## Zn4In2Ga5 (space group C2/m)
r2SCAN results
plasma frequency: 5.92 eV
root-mean-square Fermi velocity: 8.58 ×10⁵ m/s
ρλ: 13.1 ×10⁻¹⁶ Ω m²
smallest intraband plasma frequency: 5.54 eV
ωp,max: 6.46 eV
electrical resistivity times electron mean free path (ρ·λ) for transport along the best axis: 11.8 ×10⁻¹⁶ Ω m²

## Ba4AgBi3O12 (space group Im-3m, #229)
r2SCAN results
electronic DOS at the Fermi energy: 0.077 per eV per atom

## Rb3Fe2Se4 (space group Pnma)
r2SCAN+rVV10 results
CBM effective mass: 7.90 m0

## Y2GeSe (space group I41/amd, #141)
r2SCAN+rVV10 results
average Bader charge of Y: 1.75 e
average Bader charge of Ge: -2.01 e
average Bader charge of Se: -1.50 e

## Rb2AgPa2Se6 (space group C2/m, #12)
r2SCAN+rVV10 results
Pa local moment: 0.47 μ_B

## Pu(HF2)F3 (space group C2/c)
r2SCAN+rVV10 shifted to the HSE06 gap results
energy at which direct absorption first reaches 1 per micrometre: 4.56 eV
calculated offset of the absorption onset above the band gap: 0.64 eV
energy at which direct absorption first reaches 10 per micrometre: 6.88 eV
589 nm absorption coefficient due to k-conserving transitions: 0.00 per μm
η_max of an ideal 0.5 μm thick solar cell (direct transitions only): 0.0 %

## La4PtPTe2 (space group P2/m, #10)
r2SCAN+rVV10 results
elastic constant C11: 87.5 GPa
elastic constant C12: 48.5 GPa
elastic constant C13: 45.8 GPa
elastic constant C22: 105 GPa
elastic constant C23: 51.0 GPa
elastic constant C33: 95.6 GPa

## Hf3VMn8 (space group Cm, #8)
r2SCAN results
electronic DOS at the Fermi energy: 0.62 per eV per atom

## HfPdZnIn (space group F-43m, #216)
r2SCAN results
ε2^inter(0.5 eV): 0.06
ε2^inter(0.75 eV): 3.8
ε2^inter(1 eV): 18
ε2^inter(1.25 eV): 21
ε2^inter(1.5 eV): 37
ε2^inter(2 eV): 15

## CaMgPd (space group P-62m)
r2SCAN results
number of electrons in occupied 4d states per Pd atom: 9.7
centre of gravity of the occupied Pd 4d states with respect to the Fermi energy: -3.03 eV

## YZrIr2Ga4 (space group Amm2, #38)
r2SCAN results
small-sphere absorption in water over the 400–700 nm range: 16 μm²/μm³
small-sphere absorption in water over the 700–1350 nm range: 5.5 μm²/μm³

## Y3In (space group I4/mmm, #139)
r2SCAN results
nearest-neighbour Y–In distance: 3.41 angstrom
shortest Y–Y bond length: 3.41 angstrom

## Y3Ni2Ir7 (space group R-3m)
r2SCAN results
remark: metallic, and in good metals electrons carry most of the heat
Pugh ratio (K/G): 2.76
compressional wave velocity: 4.76 km s⁻¹
transverse elastic wave velocity vt: 2.35 km s⁻¹
Debye-averaged speed of sound: 2.64 km s⁻¹
ΘD: 307 K
minimal lattice thermal conductivity (k_min): 0.81 W/(m K)

## Fe2Rh6Pt (space group C2/m, #12)
r2SCAN results
atomic volume: 13.7 A^3/atom

## NaBiGeS3 (space group P21/m)
r2SCAN+rVV10 results
CBM effective mass: 0.43 m0

## Li3Mg2F7 (space group Cmc21, #36)
r2SCAN results
DOS effective mass md* of the conduction band: 0.65 m0
conduction band effective density of states Nc at room temperature: 1.3e+19 cm⁻³
CB1–CB2 separation: 1.57 eV
effective hole mass: 16 m0
m*_DOS,h: 11 m0
NV (300 K): 9e+20 cm⁻³

## Ca6Se5 (space group C2/m, #12)
r2SCAN + spin-orbit coupling results
spin splitting of the valence band: 0.00 meV
valence-band spin-splitting coefficient α: 0.00 eV Å
conduction-electron spin splitting: 0.00 meV
conduction-band spin-splitting constant α: 0.00 eV Å

## Sc8Sn (space group I4/mmm, #139)
r2SCAN results
maximum ρλ over the transport axes: 29.6 ×10⁻¹⁶ Ω m²

## ScMg4Cu5 (space group P4/mmm)
r2SCAN results
ε′(633 nm): -14
imaginary part of the dielectric constant at a wavelength of 633 nm: 13

## Ba2MgZrS5 (space group Cmc21, #36)
HSE06 results
calculated direct band gap: 2.04 eV
bandgap calculated with spin–orbit coupling (SOC): 1.95 eV

## τ-Hf3Ni20B6
r2SCAN results
bandgap calculated with spin–orbit coupling (SOC): 0.00 eV

## Fe7Si4O16 (space group P21/c)
r2SCAN+U results
energy above the convex hull: 19 meV atom⁻¹
calculated density: 4.25 g/cm^3

## CaAgMnCl6 (space group P-31c)
r2SCAN+U results
saturation magnetic polarisation Js: 0.22 T
spin polarization at the Fermi level: 100 %

## ordered In0.25Ga0.75 (space group Fm-3m, #225)
r2SCAN results
average Bader charge of In: 0.16 e
average Bader charge of Ga: -0.05 e